According to transition-state theory on r2SCAN+rVV10 with PBEsol's prefactor, the Zr monomer at an A step (square microfacet) on Hf(0001) (remark: this method missed its lab check on barriers; the slab's magnetism may be an artefact) has a Γ_edge per path for hops along the step foot at 25 °C of 480 s⁻¹, a Γ_edge per path for hops along the step foot at 100 °C of 45000 s⁻¹, a Γ_edge per path for hops along the step foot at 250 °C of 8e+06 s⁻¹ and a Γ_edge per path for hops along the step foot at 400 °C of 1.4e+08 s⁻¹.
According to RPBE//rev-vdW-DF2, the reaction Rh(acac)(cod)* → Rh(cyclo[CH2CH2CHCHCH2CHCHCH])(acac)* + H* on Rh(211) precovered with 5.6 Al per nm² (1.78 nm² cell, acac: acetylacetonate, cod: 1,5-cyclooctadiene) (remark: the clean surface was searched harder than the layer; it binds differently on the clean surface) has a transition-state energy relative to that on the clean surface, both referenced to the gas phase of 1.06 eV.
According to r2SCAN+rVV10//rev-vdW-DF2, the reaction Mo((CH3)3CN)(N(CH3)2)* → Mo((CH3)3CN)* + N(CH3)2* on Mo/Si-terminated tetragonal MoSi2(110) (remark: this method puts whole depositions too far uphill) has a reaction energy for separately adsorbed reactants and products of 1.28 eV.
According to HISS, interstitial H near the interface of orthorhombic Hf0.5Zr0.5O2(100) on amorphous Al2O3 (1.4 Å into the orthorhombic Hf0.5Zr0.5O2 from interface 1, bonded to 1 O + 1 Zr at charge +1, bonded to 2 Hf + 1 Zr at charge -2) (remark: one site in one model; shallow levels aren't counted) has a stable charge q for EF at the VBM of orthorhombic Hf0.5Zr0.5O2 of 1 e and a stable charge state (EF at CBM of orthorhombic Hf0.5Zr0.5O2) of -1 e.
According to transition-state theory on RPBE//r2SCAN+rVV10, the reaction Zn-O-H* + Ti(OMe)4 → Zn-O-Ti(OMe)3* + MeOH (next cycle's ligand exchange; following O-H* + ZnMe2 → O-ZnMe* + CH4 and then O-ZnMe* + H2O → O-Zn(OH)* + CH4; the grafted Zn is bonded to one O and one OH of the surface) on α-cristobalite SiO2(101) slab with 4.9 single Si–OH groups per square nanometer of surface (1.63 nm² supercell) (remark: r2SCAN+rVV10 missed its lab check on barriers) has a log10 surface reaction rate constant (s⁻¹, from the adsorbed state, 100 °C) of 4.6, a log10 surface reaction rate constant (s⁻¹, from the adsorbed state, 200 °C) of 6.3, a log10 surface reaction rate constant (s⁻¹, from the adsorbed state, 300 °C) of 7.4 and a log10 surface reaction rate constant (s⁻¹, from the adsorbed state, 400 °C) of 8.2.
According to rev-vdW-DF2, the band of the bend of OH bonded to Al (mixed with the antisymmetric Al-O stretch of OH bonded to three Al; the lower in wavenumber of 2 such; one mode per cell) at the reacting site before the step O-H* + HfCl4 → O-HfCl3* + HCl on amorphous Al2O3 with 7.2 OH per nm² (1.1 nm² cell) (remark: not checked against measurements; one small patch, and a learned potential made the glass; other bonds also changed, which the equation doesn't show; less sure, as it couples to atoms that were held) has an out-of-plane IR intensity per cell of 37 km/mol.
According to LC-ωPBE-D3(BJ)/SMD//B3LYP-D4, the aqueous-phase hydrolysis of the Si-Ge linkage by H3O⁺ in the Si(GeH3)3-GeH3 cluster representing SiGe (explicit solvation by 3 extra waters, 1 molar etchant, direct channel, not via an adduct) (remark: this method missed its lab check; probably too high, as the hydronium must stay beside the bond) has a reactant-complex free energy at 25 °C, referenced to the free reactants of 29.0 kJ/mol, a free energy of activation for Si–O bond formation with Si–Ge bond cleavage and 2 hydrogen transfers at 25 °C, measured from the isolated reactants of 204.3 kJ/mol and a product-complex free energy at 25 °C, referenced to the free reactants of 12.9 kJ/mol.
According to r2SCAN+rVV10 on rev-vdW-DF2 geometries, an ordered monolayer of the carboxylic acid C11H5F17O2 (R-COOH → RCOO* + ½ H2, R = 1H,1H,2H,2H-perfluorodecyl) on clean palladium (111) surface (remark: not checked against measurements; r2SCAN+rVV10's magnetism here may be an artefact; a small difference, which magnifies errors) has a reaction energy per additional molecule as coverage goes from 3.05 to 3.81 nm⁻² (negative if favourable) of -1.2 eV.
According to DD-r2SCAN, a vacancy–Ga defect pair (VO–GaHf) in ordered Hf0.5Zr0.5O2 (Pc) (O site, 2 Hf + 1 Zr neighbours at a mean 2.11 Å, net moment 1 μB at charge -2 and 0 μB at charge -3) (remark: it has rearranged away from the named sites) has a charge-state transition level (2-/3-) referenced to the VBM of 5.64 eV and a charge-state transition level (2-/3-) under the CBM of 0.69 eV.
At the LAK with a full core hole on r2SCAN geometries level, an O atom (neighbours Ga at 1.85 Å (which has 4 O), Ga at 1.85 Å (4 O), Ga at 1.92 Å (5 O)) in amorphous oxide with a metal composition of In:Ga:Zn = 1:4:1 (sample 1, generated by quenching, no defect introduced, smeared by 1 eV, energy axis anchored to the peak position measured for ZnO) (remark: not checked against measurements; a learned potential made the glass) shows a maximum cross section σ_max of the sole O K-edge absorption peak of 1.21 Mb.
According to DFT-LDA, Be-doped rock-salt MgO (1 Be replacing Mg in 16 formula units) ((001) epilayer, +1% equibiaxial strain, Cm symmetry, pseudocubic axes chosen so that a ≤ b) (remark: the same calculation in r2SCAN+rVV10 missed its lab check; r2SCAN+rVV10 missed a lab check of how strain shifts anatase's soft mode) has a soft-mode dielectric strength normalised to the sum over all polar phonons (E ∥ a) of 0.23, a soft-mode share of the b-axis lattice permittivity of 0.23 and a soft-mode share of the c-axis lattice permittivity of 0.10.
At the DFT-LDA level, Pca2₁ HfO2 with Y on 6.25% and P on 6.25% of the cation sites (stress-free, single Hf28Y2P2O64 special quasirandom structure, collective polarization reversal through the nonpolar tetragonal intermediate) (remark: not checked against measurements; the tetragonal structure is distorted) shows a ΔEsw (switching barrier) of 28.0 meV per formula unit, an energy of the switched state referenced to the as-built state, dopants staying on the same sites of -20.8 meV per formula unit and a Psp (half the switching charge along c) of 43.4 μC/cm2.
According to HSE06 hybrid DFT, interstitial Na near the interface of SiO2 on Si3N4 (4.4 Å into the amorphous Si3N4 from interface 2, bonded to 4 N at charge +1, bonded to 4 N at charge -1) (remark: one site in one model) has a total spin magnetization in charge state -1 of 0.00 μB, a shortest interatomic distance from the Na atom to a bonded neighbour, N, charge state -1 of 2.276 angstrom and an intrinsic atomic orbital (IAO) partial charge of Na in charge state -1 of 0.80 e.
According to transition-state theory on PBEsol with r2SCAN+rVV10's prefactor, an individual hydrogen adatom on the surface of monolayer 1T-SnS2 (remark: the same calculation in r2SCAN+rVV10 missed its lab check on barriers) has a per-path rate constant for hopping in the lowest-barrier direction at 25 °C of 4e+09 s⁻¹, a per-path rate constant for hopping in the lowest-barrier direction at 100 °C of 1.8e+10 s⁻¹, a per-path rate constant for hopping in the lowest-barrier direction at 250 °C of 1.1e+11 s⁻¹ and a per-path rate constant for hopping in the lowest-barrier direction at 400 °C of 3e+11 s⁻¹.
According to harmonic transition-state theory on optB88-vdW//rev-vdW-DF2, the reaction SiH3CH3* → CH3* + SiH3* on Si-terminated NiSi2(111) precovered with 5.2 CH3 per nm² (surface cell area 1.15 nm²) (remark: the same calculation in rev-vdW-DF2 missed its lab check on clean surfaces' barriers) has a log10(k1/s⁻¹), forward step, T = 200 °C of -8.8, a log10(k1/s⁻¹), forward step, T = 300 °C of -5.3, a log10(k1/s⁻¹), forward step, T = 400 °C of -2.9, a 300 °C reverse rate constant per site at unit coverages, log10(k/s⁻¹) of -6.9 and a log10 of the reactive uptake coefficient at 300 °C, excluding site blocking by the layer of -17.2.
According to HISS, N on O's site next to interstitial H in InGaZnO4 (P2/m) (with its cations ordered, on the O site with 2 Ga + 2 Zn neighbours at a mean 2.03 Å, net spin 1 μB at charge +1 and 0 μB at charge 0, in a metastable form at charge +1) (remark: one charge is never the lowest (negative U); the pair isn't bound at some charges; such values missed their lab check) has a reorganization energy in charge state +1, from the optimized geometry of charge state 0 of 1.23 eV, a dimensionless Huang–Rhys coupling constant S for the defect relaxing in charge state +1 from its charge 0 geometry of 35, an effective mode energy in charge state +1, one-dimensional +1/0 configuration coordinate of 31 meV, a reorganization energy in charge state 0, from the optimized geometry of charge state +1 of 1.72 eV, a dimensionless Huang–Rhys coupling constant S for the defect relaxing in charge state 0 from its charge +1 geometry of 42 and an effective mode energy in charge state 0, one-dimensional +1/0 configuration coordinate of 38 meV.